the reaction CO* → C* + O* on Hf/N-terminated HfN(100)
functional: r²SCAN+rVV10//rev-vdW-DF2
remark: not checked against measurements
reaction energy at infinite separation of the adsorbed species: -0.60 eV